DFT results

* Cu_Sc substitutional defect at the Σ3 (112)/[1$\bar{1}$0] symmetric tilt GB in L1₂ Al$_3$Sc, solute coverage of 0.61 nm⁻²: DFT (PBEsol) (remark: not checked against measurements) most-stable-site segregation energy, bulk Al$_3$Sc same-site reference, negative when bound -1.41 eV